Calculated properties

hydroxylated (101) surface of α-cristobalite SiO2, 4.9 OH nm⁻², all single silanols, reaction O-SiMe2(NMe2)* + OH → O-SiMe2(NMeCH2)* + H2O (hydrogen abstraction by a radical; following O-H* + SiMe2(NMe2)2 → O-SiMe2(NMe2)* + HNMe2; the grafted Si is bonded to one O of the surface), 1.63 nm² surface cell; rev-vdW-DF2//r2SCAN+rVV10 (remark: not checked against measurements); reaction energy (from the separated reactants to the separated products): -1.17 eV; reaction energy (from the separated reactants to the adsorbed products, before desorption): -1.43 eV; desorption energy of the gaseous product: 0.26 eV
interstitial O at the Σ5 (210)[001] symmetric tilt grain boundary in fcc Cu, 0.14 nm² of GB area per O atom, stretched perpendicular to the GB plane at 0 K, in-plane lattice parameters fixed, bicrystal of 30 sites, 3.6 Å minimum width, GBs 12 Å apart, strain measured from the undoped bicrystal length, tension taken as positive; r2SCAN meta-GGA (remark: a rearranged structure's, as it has already given way in part); normal stress (at 6% strain): 0.6 GPa; normal stress (at 9% strain): 5.8 GPa; normal stress (at 12% strain): 9.8 GPa; normal stress (at 13.5% strain): 11.4 GPa; normal stress (at 14.25% strain): 12.0 GPa
alpha-Al2O3 (R-3c), substitutional zirconium impurity at the aluminum site (Zr_Al), charge 0, spin 1/2, about C1 symmetry, nucleus: O with 3 Al at 1.80 to 1.95 Å and 1 Zr at 2.07 Å, 2.07 Å from the atom with the most spin; PBEsol on HSE06 geometries; isotropic ¹⁷O hyperfine coupling a: 0.99 MHz; axial ¹⁷O hyperfine coupling b (A∥ = a + 2b): -6.52 MHz; quadrupole coupling eQVzz/h of ¹⁷O: 2.19 MHz; net spin on the atom (in its Voronoi cell): 0.071 electrons
amorphous In-Ga-Zn oxide (In:Ga:Zn = 2:1:3), In atom (neighbours O at 2.10, 2.11, 2.12, 2.16 and 2.22 Å; nearest metal Ga at 3.08 Å; 2.45 Å from the defect) at an O vacancy (charge +1; the missing O was bonded to 2 In, 1 Ga and 1 Zn; nearest metals Ga at 1.8 Å, In at 2.3 Å, In at 2.4 Å, Zn at 2.5 Å and Ga at 3.2 Å); LAK on r2SCAN geometries (remark: a learned potential made the glass; it may ionize in a larger cell; this form is never the stable one in HSE06); net s spin on the atom (in its PAW sphere): 0.007 electrons; net p spin on the atom (in its PAW sphere): 0.005 electrons; net d spin on the atom (in its PAW sphere): 0.004 electrons
CsCl-type NiAl, DFT-r2SCAN optimised crystal structure; LAK + Boltzmann transport with a constant mean free path (remark: the same calculation in r2SCAN missed its lab check); apparent carrier density from the size of the mean Hall coefficient at 295 K: 9.99 ×10²² cm⁻³; Hall mobility at 295 K per nm of mean free path: 0.856 cm²/(V s)
non-crystalline In–Ga–Zn oxide with [In]:[Ga]:[Zn] = 2:1:1, Zn atom (bonded to 3 O and 1 H; to 4 O without the defect; 1.81 Å from the defect) at an O vacancy holding one H (charge +1; as H on metal; the missing O was bonded to 2 In and 2 Zn; nearest metals Zn at 1.8 Å, Zn at 2.0 Å, In at 2.3 Å, In at 2.6 Å and Ga at 3.4 Å); HSE06 on r2SCAN geometries (remark: such values missed their lab check; a learned potential made the glass); quadrupole coupling C_Q of ⁶⁷Zn: -15.6 MHz
reaction 1/2 [RuF5]2(g) + 5/6 B2H6(g) → Ru(s) + 5/3 BF3(g) + 5/2 H2(g); r2SCAN+rVV10//rev-vdW-DF2 (remark: this method missed its lab check, putting depositions too far uphill); electronic reaction energy: -8.32 eV; reaction free energy with each gas at 1 bar (200 °C): -10.27 eV; reaction free energy with each gas at 1 bar (300 °C): -10.62 eV; reaction free energy with each gas at 1 bar (400 °C): -10.97 eV
amorphous HfO2 with 6.7 F per nm², ligand transfer F* + In(CH3)3 → CH3* + InF(CH3)2, which hands CH3 to a top Hf atom (originally bonded to 5 F and 1 O), 1.19 nm² cell; RPBE//r2SCAN+rVV10 (remark: not checked against measurements; one patch of a glass that a learned potential made; the surface is metastable, as it has a lower form); adsorption energy before reaction (negative if bound): 0.21 eV; reaction energy (from the separated reactants to the adsorbed products, before desorption): 0.67 eV; reaction energy (from the separated reactants to the separated products, in the surface's lowest form found): 1.00 eV
Si–Sb pair (neutral atoms, isolated), lowest electronic state found, unrestricted calculation; scalar-relativistic Hartree-Fock (remark: the basis may hold a barely bound electron too tightly; unlike r2SCAN's); net number of unpaired spins (0.4 Å apart): 3
vacancy-compensated Tm-doped Pca2₁ ZrO2, Tm on 18.8% of cation sites and vacancies on 4.69% of O sites, unstressed, one Zr26Tm6O61 special quasi-random structure, single-domain, long axis labelled 1, positive 3 along the polarization relative to the fluorite parent phase; HSE06 hybrid DFT (remark: not checked against measurements; the polar phase is strongly distorted); elastic constant C11: 301 GPa; elastic constant C22: 392 GPa; elastic constant C33: 372 GPa; elastic constant C23: 126 GPa; elastic constant C13: 78 GPa; elastic constant C12: 118 GPa
orthorhombic antipolar Hf0.5Zr0.5O2 (space group No. 61, Pbca) containing uncompensated oxygen vacancies on 1.56% of the O sublattice, polar-phase (001) in-plane lattice, ε∥ = -2%, this phase in its lowest-energy epitaxial orientation, single quasirandom Hf16Zr16O63 supercell; DFT (PBEsol) (remark: not checked against measurements); shortest edge of the pseudocubic cell: 4.934 Å; middle edge of the pseudocubic cell: 5.136 Å; longest edge of the pseudocubic cell: 5.235 Å
reaction CH3CCCCH2* → CH2CCCCH2* + H* on Ru/Si-terminated CsCl-type RuSi(110); harmonic transition-state theory on RPBE//rev-vdW-DF2; log10 of the forward rate constant in s⁻¹ (200 °C): 4.0; log10 of the forward rate constant in s⁻¹ (300 °C): 5.5; log10 of the forward rate constant in s⁻¹ (400 °C): 6.6; log10 of the backward rate constant in s⁻¹ (300 °C, per site at unit coverages): 8.3
aqueous-phase deprotonation reaction C3H8NO2S⁺ → C3H7NO2S + H⁺, ligand, in any protonation state: L-cysteinate; ωB97M-V/SMD//B3LYP-D4 with 12 explicit outer waters plus a DLPNO-CCSD(T) correction found without them (remark: the method's mean absolute error on like measurements is 1.0 log units); pKa at 25 °C: 1.9
MgO, substitutional boron impurity at the magnesium site (B_Mg), off-centre B configuration, q = +1, n_def = 1 × 10^20 cm^-3, phonon–electron scattering omitted; r2SCAN + T-matrix and Boltzmann transport (remark: this method missed its lab check on dopants that give free carriers; the defect's scattering is probably a little low); lattice thermal conductivity at 300 K (free paths limited by boundaries to 20 nm): 15.6 W/(m K); lattice thermal conductivity at 300 K (free paths limited by boundaries to 100 nm): 23.9 W/(m K); lattice thermal conductivity at 300 K (free paths limited by boundaries to 1000 nm): 32.3 W/(m K)
Al7BN8 (Cm), interstitial C, an ordered alloy, in the growth that favours it most, with chemical potentials relative to the elements of 0 eV for C; r2SCAN with HSE06 band edges (remark: a lower state may be missing; an unsure finite-size correction; not checked against measurements); formation energy with Fermi level at valence band top (charge +4): -3.51 eV; formation energy with Fermi level at valence band top (charge +3): -1.78 eV
first intermediate in the aqueous cleavage of the Si-N bond of SiF3-NHSiH3 (a cluster model of silicon nitride) by acetic acid, 3 further explicit waters, etchant at 1 mol/L, associative path; at this point: adduct; B3LYP-D4/C-PCM; Si-N distance (bond to the leaving group): 1.708 Å; Si-O distance (new bond): 1.726 Å; angle between the new bond and the bond to the leaving group: 124 degrees